DFT results

1. Cu2HgBr2I2 (space group P1): HSE03+SOC computed E_gap 1.5 eV
2. NaAsS2 (space group C2/c): r2SCAN electron effective mass m* 0.40 m0
3. Li2 Si1 Sr1 Te4 (space group I-42m, #121): MACE-MPA-0 (machine-learned potential) atomic volume 30 Å^3/atom
4. M'-lutetium tantalate: HSE06+BSE (remark: doubtful) binding energy of the first direct exciton 1.089 eV, E_opt (first bright exciton) 5.192 eV, refractive index n at 589 nm with electron-hole interaction 2.205
5. C1 Ge4 Sn3 (space group P3m1, #156), at 6 GPa: HISS N(E) within ~0.2 eV of EF 0.069 states/eV per atom
6. Cu1 Se1 Te1 Y1 (space group R-3m, #166), on the lattice of LaCuSeTe: PBEsol lowest q = 0 optical phonon frequency ν_opt (minus sign if imaginary) 41.42 cm-1
7. LaPtSi (lanthanum platinum silicide) (space group I4₁md, #109), -0.5% biaxial strain in the (001) plane: PET-OMat-S (machine-learned potential) lowest q = 0 optical phonon frequency ν_opt (minus sign if imaginary) 63.24 cm-1
8. InGa₂AlSb₄ (indium gallium aluminum antimonide) (space group P-42m, #111): HSE06 lowest q = 0 optical phonon frequency ν_opt (minus sign if imaginary) 50.36 cm-1
9. Sr₂MgP₂ (strontium magnesium phosphide) (space group Cmc2₁, #36): vdW-DF3-opt2 formation energy per atom -1.1 eV atom⁻¹
10. Nb₄N₃ (niobium nitride) (space group Cmmm, #65): PET-OMAD-S (machine-learned potential) atomic volume 12 Å^3/atom
11. As7 B1 Ga5 In1 (space group R3m, #160), -3% uniaxial strain along [0001]: PET-OMAD-S+D3(BJ) (machine-learned potential) lowest q = 0 optical phonon frequency ν_opt (minus sign if imaginary) 28.92 cm-1
12. HfTa₂WO₁₀ (hafnium tantalum tungsten oxide) (space group P4mm, #99): PBEsol (remark: doubtful) harmonic average of the effective mass of holes over crystal directions 0.594 m0